Calculated properties

With DFT (r2SCAN), we obtain for InPt7 (space group #225) a room-temperature resistivity of 15.7 μΩ·cm.
Calculations on Cs2SnHgBr6 (space group R-3) (+2.4% biaxial strain in the (0001) plane) with evGW0@r²SCAN yield a theoretical VBM–CBM gap of 1.31 eV.